In$_2$GaSb$_3$ (space group Pm), +3% [001] uniaxial strain, lateral dimensions fixed; DFT (PBE); average nearest-neighbor distance: 2.801 Å; shortest bond length from In to its first coordination sphere: 2.843 Å; longest In bond length in the first coordination shell: 2.932 Å
Ga3AlN3Sb (space group P3m1), on the lattice of Ga3AlN3As; DFT (PBE); average nearest-neighbor distance: 2.045 Å; mean distance d$_{avg}$ of the 4 nearest atoms from the Sb site: 2.648 Å
BaCaZrSnO$_6$ (space group F$\bar{4}$3m), using the BaPbZrSnO$_6$ cell parameters; DFT (PBE); average nearest-neighbor distance: 2.254 Å; mean distance d$_{avg}$ of the 12 nearest atoms from the Ca site: 2.949 Å
TiNbN2 (space group P4/mmm), +1.5% biaxial strain in the (001) plane, other dimensions held; DFT (PBE); average nearest-neighbor distance: 2.161 Å; shortest bond length from Ti to its first coordination sphere: 2.161 Å; longest Ti bond length in the first coordination shell: 2.206 Å
antimony trisulfide (Sb$_2$S$_3$), isolated sheet, in-plane strain: -1.5%, biaxial; DFT (PBEsol); average nearest-neighbor distance: 2.512 Å; vertical distance between the top and bottom atoms: 5.105 Å; shortest bond length from Sb to its first coordination sphere: 2.442 Å; longest Sb bond length in the first coordination shell: 2.885 Å
Li$_2$NbBiO$_6$ (space group R3), -3% biaxial (0001) strain at constant perpendicular cell length; DFT (PBEsol); average nearest-neighbor distance: 1.985 Å; shortest bond length from Nb to its first coordination sphere: 1.885 Å; longest Nb bond length in the first coordination shell: 2.119 Å
ordered Sn$_{0.5}$Ge$_{0.5}$ (space group R$\bar{3}$m), -4.5% biaxial (11$\bar{2}$0) strain at constant perpendicular cell length; DFT (r2SCAN); average nearest-neighbor distance: 2.531 Å; shortest bond length from Ge to its first coordination sphere: 2.500 Å; longest Ge bond length in the first coordination shell: 2.561 Å
CuCo$_2$AlO$_4$ (space group C2/m), +1.5% biaxial (001) strain at constant perpendicular cell length; DFT (PBEsol); average nearest-neighbor distance: 1.897 Å; shortest bond length from Al to its first coordination sphere: 1.893 Å; longest Al bond length in the first coordination shell: 1.893 Å